DFT results

hydroxylated α-Al$_{2}$O$_{3}$(0001) with 15.3 bridging OH/nm², reaction O-AlMe2* + O → O-AlMe(CH2)* + OH (hydrogen abstraction by a radical; following O-H* + AlMe3 → O-AlMe2* + CH4; the grafted Al is bonded to one O and one OH of the surface), 1.37 nm² cell
functional: HSE06-D3(BJ)//r2SCAN+rVV10
remark: not checked against measurements; no saddle was found
overall barrier (largest rise from any state to a later one, desorption included): 0.41 eV

amorphous InGaZnO$_{4}$ slab with an areal density of 6.9 OH per nm², etch step *In + *OH + HF(g) + NH3(g) → *In-F + H2O(g) + NH3(g) (HF turning OH into H2O, with NH3 as the proton's relay, with its F going to In), 1.16 nm² cell
functional: RPBE//r2SCAN+rVV10
remark: not checked against measurements; a barrierless path may exist; a better way to the gas may need less; a higher saddle may lie on the way; one patch of a glass that a learned potential made; other bonds change too; the saddle covers only a later part of the step; the surface is metastable, as it has a lower form
overall barrier (largest rise from any state to a later one, desorption included): 0.69 eV

hydroxylated monoclinic ZrO2(-111), with 4.5 bridging OH per nm², reaction OH* + EtSH → SEt* + H2O (surface group's replacement), 1.33 nm² cell
functional: HSE06-D3(BJ)//r2SCAN+rVV10
remark: not checked against measurements; no saddle was found; the barrier from the intact adsorbed state is unknown; the product isn't quite the equation's
overall barrier (largest rise from any state to a later one, desorption included): 1.02 eV

inward diffusion of H at the Si-terminated CoSi2(111) surface, the most weakly bound atom of an adsorbed layer of 10.1 H atoms/nm² (5 per cell), with the others left on the surface, from its most stable site on the surface to that up to 2.58 Å deep
functional: RPBE on rescaled rev-vdW-DF2 geometries
remark: not checked against measurements; the thin clean slab is slightly more stable with its upper planes slid; the saddle leads to a state with another adatom moved
overall barrier (without zero-point energy): 1.75 eV

surface-fluorinated bixbyite In$_{2}$O$_{3}$(111) (F coverage: 3.4 atoms/nm²), ligand transfer F* + Sn(acac)2 → acac* + SnF(acac), which hands acac to a top In atom (originally bonded to 3 O and 3 F), 1.78 nm² cell
functional: r2SCAN+rVV10
remark: this method missed its lab check on barriers; a higher saddle may lie on the way; a lower path may exist; the barrier may be largely the molecule's release from another site; the product has a lower form
overall barrier (largest rise from any state to a later one, desorption included): 2.00 eV

Ru(0001) at a terrace loading of 8.9 F/nm², etch step *RuOF2 + *F → RuOF3(g) (the Ru is an adatom, and takes F from the terrace), 1.01 nm² cell
functional: rev-vdW-DF2//r2SCAN+rVV10
remark: not checked against measurements; the open-shell product is less sure
overall barrier (largest rise from any state to a later one, desorption included): 3.27 eV

bare wurtzite ZnO(10-10), etch step *OH + *OH → *O + H2O(g) (H2O forming from OH and a neighbouring OH; once the site has reacted with 2 HCl), 1.34 nm² cell
functional: r2SCAN+rVV10
remark: not checked against measurements; a better way to the gas may need less; the initial surface may have a lower form
overall barrier (largest rise from any state to a later one, desorption included): 2.33 eV

inward transport of atomic oxygen at the NiSi$_{2}$ (111) facet terminated by silicon, 2.0 O atoms/nm², from its most stable site up to 2.58 Å deep to that 2.58 to 5.16 Å deep
functional: RPBE on rescaled rev-vdW-DF2 geometries
remark: not checked against measurements
overall barrier (without zero-point energy): 1.19 eV